Computed values

formula; symmetry; case; functional; remark; result
MgTiGa2; P4/mmm; -; AM05; -; lowest Γ-point phonon frequency excluding acoustic modes (imaginary reported as negative) 150.2 cm-1
CaIrSn; P4/nmm; at 1.5 GPa; PET-OMAD-S (machine-learned potential); without LO-TO splitting; highest optical phonon frequency at Γ 215 cm-1
CuGaGe2O6; R3; -; PBEsol; -; "second-order elastic constant C33 248.8 GPa; second-order elastic constant C44 33.77 GPa; Voigt-Reuss-Hill Poisson ratio ν_VRH 0.337; v_L (polycrystal) 6.471 km s⁻¹; S-wave velocity of the polycrystalline material 3.212 km s⁻¹; θ_D from elastic constants 500.5 K"
TaPd2; Cmcm; (001) plane strained biaxially by -0.8%; r2SCAN; doubtful; "E(ε) − E(0) 2.982 meV/atom; half-trace of the in-plane stress tensor (compression negative) -3.882 GPa"